Computed values

At the DFT (PBEsol) level, Y replacing Pu in tetragonal PuGe3 in P4/mmm (1 of 8 replaced) shows a density of electronic states g(E) within roughly 0.4 eV on either side of the Fermi level of 1.101 states/eV per atom, a spin polarization around the Fermi energy of 10.56 %, a total spin moment m_s of the cell of 5.074 Bohr magnetons and a maximum site-projected spin moment of 4.594 Bohr magnetons.
At the r2SCAN+D3(BJ)-ATM level, Sc5InN6 in Pmmm shows a calculated largest gap near E_F of 0.835 eV and a calculated energy separation between the highest filled and lowest empty states of 0.835 eV.
According to DFT (r2SCAN), rhombohedral Sn4S7O in R3m has a θ_D^el of 318.6 K.
At the MGGAC level, a neutral C vacancy in CsCO3 in R-3c (40-atom cell) (remark: doubtful: the moment doesn't fit the electron count, so bands are partly filled on this k-mesh) shows a total spin moment m_s of the cell of 4.723 Bohr magnetons and a maximum site-projected spin moment of 0.281 Bohr magnetons.
At the DFT (r2SCAN) level, a (10-10) slab of hexagonal Zr3Rh2NiGa3 in P-62m (18.5 Å slab) shows an average nearest-neighbor distance ⟨d_NN⟩ of 2.605 Å, an extent of the slab's atomic coordinates along the surface normal of 16.81 Å and a min. internuclear distance of 2.478 Å.
According to hybrid DFT (HSE06), a neutral S monovacancy (site 2 of 2) in rhombohedral Zn7S4Se3 in R3 (simulation box of 28 atoms) has a mean outward displacement of first-shell atoms from the defect site of -0.211 Å and a maximum host-atom displacement of 0.464 Å.
At the DFT (LDA) level, a (110) slab of orthorhombic BaSn2Te3 in Pmc2_1 (12.3 Å slab) shows an ionization potential of 4.85 eV.
According to hybrid DFT (HSE06), a (110) slab of monoclinic ordered SnS0.2Se0.8 in C2/m (7.9 Å slab) has an ionization potential of 4.73 eV.
At the PET-OMAD-S (machine-learned potential) level, Y4Ga3Au in Cm (remark: doubtful: the cell and its end members may not have kept one structure) shows a mixing energy relative to YGa and YAu in the Cmcm structure of 25.30 meV atom⁻¹.
At the DFT (r2SCAN) level, orthorhombic TaTi4Nb4 in Fmm2 shows a density of electronic states g(E) within roughly 0.4 eV on either side of the Fermi level of 1.507 states/eV per atom and a mixing energy relative to Ta5Nb4 and Ti5Nb4 in the Fmmm structure of 13.22 meV atom⁻¹.
According to SG4, a (010) slab of orthorhombic MgHgZnS3 in Imm2 (8.0 Å slab) (remark: doubtful: it includes the strain energy of another functional's geometry) has a surface energy γ of 0.38 J/m^2.
At the hybrid DFT (HSE06) level, the (11-20) surface of CrMo2CN2 in P-6m2 (4.2 Å film) shows a density of electronic states g(E) within roughly 0.2 eV on either side of the Fermi level of 0.438 states/eV per atom.
According to DFT (LDA), Br replacing Cl in monoclinic ThSe2Cl2 in C2/m (1 of 12 replaced) has a calculated largest gap near E_F of 0.995 eV and a calculated energy separation between the highest filled and lowest empty states of 0.995 eV.
At the r2SCAN+D3(BJ) level, monoclinic TaHf2S4Se2 in Cm shows a formation energy of -1.38 eV atom⁻¹.
At the DFT (r2SCAN) level, a (001) slab of monoclinic Ru4Ni3 in C2/m (15.2 Å slab) shows a work function φ of 4.69 eV.
According to MACE-MPA-0 (machine-learned potential), P replacing C (site 4 of 5) in monoclinic Nb4W2C5 in C2 (1 of 15 replaced) has an energy of substitution of 0.83 eV.